Calculated properties

crystal	space group	case	method	remark	result
substitutional iridium on an tungsten site in a-W50Si20N30	-	avg. over sites	PBEsol on r²SCAN geometries	not checked against measurements; a learned potential made the glass; the glass settled further at some sites	substitution energy (against bulk Ir and bulk W) 0.67 eV
clean W(110) surface	-	bis(tert-butylimido)bis(dimethylamido)molybdenum adsorbed on a full inhibitor layer of acetylacetone (enol) (bound by Hacac → C5H7O2* + ½ H2; 2.7 per nm²), surface cell area 1.48 nm²	r²SCAN+rVV10	-	shortest distance from the molecule's H to an inhibitor's H 2.28 Å; height of the precursor's Mo above the undisturbed layer's top heavy atom 3.8 Å; net Bader charge of the adsorbed molecule 0.01 e
unsupported 8-cation-layer (011) slab cleaved from ferroelectric o-HfO2 (Pca21)	-	biaxially strained by -1.5%, bare surfaces, polar axis [001], surface polarity assigned as cut	r²SCAN+rVV10	this method missed its lab check; the film left that phase as it relaxed, and what it became depends on the search	change from the bulk in the spacing between cation layers 7 and 8 (counted from the polarization's positive face) -34.7 %
bimolecular metathesis of gaseous Si(CH3)3(N(CH3)2) and AlCl3 to gaseous SiCl(CH3)2(N(CH3)2) and Al(CH3)Cl2	-	-	transition-state theory with Eckart tunneling on PW6B95-D3(BJ)//ωB97X-D3(BJ)	not checked against measurements; the pair may be trapped as a complex	log10 of the rate constant in cm³ molecule⁻¹ s⁻¹ (100 °C, high-pressure limit) -22.2; log10 of the rate constant in cm³ molecule⁻¹ s⁻¹ (200 °C, high-pressure limit) -20.8; log10 of the rate constant in cm³ molecule⁻¹ s⁻¹ (300 °C, high-pressure limit) -19.8; log10 of the rate constant in cm³ molecule⁻¹ s⁻¹ (400 °C, high-pressure limit) -19.1
single Cu adatom at a close-packed step on Cu(100) with In in every other edge site	-	-	RPBE	the adatom is metastable, as it's lower once it enters or rearranges the surface; the added element's arrangement is assumed	energy at the step's foot relative to the terrace -0.353 eV
clean Ru(0001) surface	-	reaction Ru(chd)(CO)3 → Ru(chd)(CO)2* + CO* (Ru(chd)(CO)3 = tricarbonyl(1,3-cyclohexadiene)ruthenium) at a full inhibitor layer of (dimethylamino)trimethylsilane (bound by SiMe3(NMe2) → SiC5H14N* + ½ H2; 1.9 per nm²), less one molecule per cell,, surface cell area 1.57 nm²	r²SCAN+rVV10	the inhibitors move aside, over an unknown barrier	reacting Ru-C distance at the transition state (shorter of two) 1.88 Å; reacting Ru-C distance at the transition state (longer of two) 2.84 Å
perovskite BaTiO3 with 1 Mg for Ti and 2 Ta for Ti in 8 formula units	-	lowest arrangement found, stress-free, space group Cm	GGA-PBEsol	not checked against measurements	lowest zone-center optical phonon (40-atom cell, no LO-TO splitting) 86 cm-1; highest zone-center optical phonon (40-atom cell, no LO-TO splitting) 803 cm-1
InGaZnO4 in the amorphous phase	-	Ga atom (bonded to 3 O and 1 H; to 4 O without the defect; 1.75 Å from the defect) at an O vacancy holding two H (charge +2; as one H on metal and a hydroxyl; the missing O was bonded to 2 Ga and 1 Zn; nearest metals Ga at 1.8 Å, Ga at 1.9 Å, Zn at 2.5 Å, Zn at 3.9 Å and Ga at 3.9 Å)	HSE06 on r²SCAN geometries	such values missed their lab check; a learned potential made the glass	quadrupole coupling C_Q of ⁷¹Ga 28.4 MHz
a free-standing (011) film of 4 cation layers cut from polar orthorhombic (Pca21) ZrO2	-	polar axis c, with 3 H2O taken up on each face and 1 × (H⁺ taken off on the positive face and H⁺ added on the negative face) per 38 Å² cell	r²SCAN+rVV10	not checked against measurements	effective coordination number in cation layer 1 (counted from the polarization's positive face) 6.3; effective coordination number in cation layer 2 (counted from the polarization's positive face) 6.8; effective coordination number in cation layer 3 (counted from the polarization's positive face) 6.7; effective coordination number in cation layer 4 (counted from the polarization's positive face) 6.3
Ti_5 on low-temperature (α) cristobalite SiO2(101), 4.9 F·nm⁻²	-	lowest-energy structure found, unreacted with the surface	r²SCAN+rVV10	this method missed its lab check; may include a change of the surface itself; rests on an intact structure that is metastable against reacting with the surface	energy to detach one atom as an isolated adatom 2.93 eV
Si	Fd-3m	in shear on (111) along [-1-12], other stresses relaxed	r²SCAN	-	lowest phonon frequency (over a small supercell's wavevectors without the translations, negative if imaginary, at 14% shear strain) 3.93 THz; lowest phonon frequency (over a small supercell's wavevectors without the translations, negative if imaginary, at 21% shear strain) 3.32 THz
aqueous cleavage of the Si-O bond of Si(OH)2-O in the ring Si(OH)2O(Si(OH)2O) (a cluster model of strained SiO2) by water (helped by H3PO4)	-	1 M etchant, 3 more waters treated explicitly, associative channel	ωB97M-V/SMD//B3LYP-D4	this method missed its lab check; the change with temperature is unreliable	Gibbs energy barrier at 80 °C (largest rise from the reactants or any minimum reached first) 45.5 kJ/mol; log10 of the Eyring rate per bond in s⁻¹ (80 °C, 1 mol/L of etchant) 6.1; Gibbs energy barrier at 160 °C (largest rise from the reactants or any minimum reached first) 63.9 kJ/mol; log10 of the Eyring rate per bond in s⁻¹ (160 °C, 1 mol/L of etchant) 5.2
NH2/NH-terminated β-Si3N4(0001) with 6.0 NH2 nm⁻² and 6.0 NH nm⁻²	-	C atom (in CH5InN; bonded to 3 H and In) of the adsorbed product of the step N-InMe2* + NH3 → N-InMe(NH2)* + CH4 (earlier: InMe3 binds at N-H and loses Me as CH4), surface concentration Γ = 0.67 nm⁻²	PBEsol ΔSCF on r²SCAN+rVV10 geometries	its lab check passed, but had no case like this; the product may have lower forms	core-level C 1s binding energy (from the vacuum level of the adsorbate-free surface, calibrated to one measured line) 287.84 eV
RhAl (CsCl prototype), Σ3 (111)[1-10] symmetric tilt grain boundary, Mn on Al site	-	preferred segregation site, areal solute density 1/0.61 nm⁻²	r²SCAN	-	shortest Mn-Rh distance from the solute 2.60 Å; shortest Mn-Al distance from the solute 2.82 Å; Hirshfeld magnetic moment of the Mn solute 3.91 μB; Voronoi volume of the Mn solute 13.7 Å³
a 5-layer stack of WS2 in AbA BcB CaC BcB AbA stacking	-	sites lettered from the bottom, anions in capitals	HSE06 on r²SCAN+rVV10 geometries	not checked against measurements	conduction band minimum relative to the vacuum above (at K) -3.799 eV; share of the conduction band minimum on layer 1 from the bottom 50 %; share of the conduction band minimum on layer 2 from the bottom 0.00 %; share of the conduction band minimum on layer 3 from the bottom 0.00 %; share of the conduction band minimum on layer 4 from the bottom 0.00 %; share of the conduction band minimum on layer 5 from the bottom 50 %
non-crystalline In-Zn oxide of metal composition In:Zn = 1:5	-	Zn atom (bonded to 3 O at 1.91 to 1.97 Å), melt-quench model no. 2, without defects	HSE06 on r²SCAN geometries	such values missed their lab check; a learned potential made the glass	quadrupole coupling C_Q of ⁶⁷Zn 45.4 MHz
GaN (gallium nitride)	-	N-site Si, charge 0, spin 1/2, about C1 symmetry, nucleus: Si with 4 Ga at 2.22 to 2.31 Å, part of the defect and with the most spin	HSE	-	net spin on the atom (in its Voronoi cell) 0.405 electrons; net s spin on the atom (in its PAW sphere) 0.004 electrons; net p spin on the atom (in its PAW sphere) 0.189 electrons; net d spin on the atom (in its PAW sphere) 0.005 electrons
the gas-phase reaction Hf(NiPr2)(OMe)3 → Hf(NHiPr)(OMe)3 + propene	-	-	PBE0-D3(BJ)	not checked against measurements	reaction enthalpy at 298 K 76.8 kJ/mol; reaction entropy at 298 K and 1 bar 199 J/(mol K)
free-standing β-Ga2O3 (010) slab (C2/m phase) with 10 cation layers	-	4 adsorbed H2O per face per 69 Å² surface unit cell, indices based on a 12.2 × 3.0 × 5.8 Å unit cell	LDA on r²SCAN+rVV10 geometries	the same calculation in r2SCAN+rVV10 missed its lab check	surface energy (mean of both faces, relative to the crystal and free H2O at 0 K) -0.20 J/m²; energy change from the bare film (per H2O taken up, negative if favorable) -1.958 eV
[Zn(C4H5NO4)(H2O)3] in water	-	octahedral, singlet, ligand bound by 1 amine N and 2 carboxyl O; ligand, in any protonation state: iminodiacetate	B3LYP-D4/C-PCM with no outer waters	-	O-H bond length of the most positive H 0.971 Å; zero-point energy 455.0 kJ/mol; coordination number of Zn 6
layered hexagonal phase of GaN with hafnium on 12.5% of the cation sites and a compensating cation-vacancy concentration of 4.17% of those sites, constrained to stay flat	-	unstressed, disorder represented by a single Ga40Hf6N48 quasirandom cell	r²SCAN+rVV10	not checked against measurements	energy relative to the wurtzite phase 305.2 meV per formula unit
Cu3Pt	Pm-3m, cubic	shear displacement of 1/6[11-2] across the (111) slip plane, interlayer distance across the slip plane: 2.13 Å	LDA on r²SCAN geometries	not checked against measurements	unstable stacking fault energy (relaxed only along the normal) 204 mJ/m²; fault energy after the whole slip (relaxed only along the normal) 141 mJ/m²
clean Mo(110) surface	-	Mo(CO)6 adsorbed on a full inhibitor layer of butanoic acid (bound by nPrCOOH → C4H7O* + O* + ½ H2; 3.9 per nm²), less one molecule per cell,, surface cell area 1.54 nm²	rev-vdW-DF2//r²SCAN+rVV10	not checked against measurements; it binds more strongly between the inhibitors	molecular adsorption energy (negative if bound) -0.55 eV
gaseous InMe3(OH2)	-	name: aquatrimethylindium	binary-encounter-Bethe (BEB) theory on Hartree-Fock orbitals with an ωB97M-V threshold	not checked against measurements	peak total electron-impact ionization cross section 16.1 Å²; electron energy at the peak of the ionization cross section 75 eV